Calculated properties

With rev-vdW-DF2, we obtain for a bilayer of PtSSe (S-Pt-Se from the bottom) on PtSSe (Se-Pt-S from the bottom) sliding from AcB CaB to AcB AbC stacking (site order: bottom to top, uppercase = anion) (remark: the same calculation in r2SCAN+rVV10 missed its lab check; sensitive to the choice of valence shells) a width of a shear domain wall (Frenkel-Kontorova model) of 2.73 nm. Calculations on V_O + N near the interface of m-HfO$_{2}$(001) on amorphous SiO$_{2}$ (within monoclinic HfO$_{2}$, 1.5 Å away from interface no. 1) with HSE06 (remark: one site in one model; a lower state of another sort isn't counted; includes a wider rearrangement of the stack; not checked against measurements) yield a binding energy (positive if bound) relative to a free N atom (Fermi level at the VBM of monoclinic HfO2) of 5.55 eV. Calculations on substitutional B next to substitutional Te ($\mathrm{B_{Si}}$–$\mathrm{Te_{Si}}$) in diamond cubic Si (#227) (charge 0, spin 1/2, about Cs symmetry, nucleus: Si with 3 Si at 2.34 Å and 1 Te at 2.64 Å, 4.21 Å from the atom with the most spin) with DD-PBE0 on HSE06 geometries (remark: the cell is far too small for this state; sensitive to the k-mesh) yield a net spin on the atom (in its Voronoi cell) of 0.066 electrons. With r2SCAN, we obtain for Mg at the (21-31) twin boundary in hcp Ru (one solute atom per 0.93 nm²) (remark: not checked against measurements; the host has moments that may be an artifact) a free-surface segregation energy from a substitutional site in bulk Ru (negative if bound) (solute at its most stable site on either fracture surface) of -2.44 eV.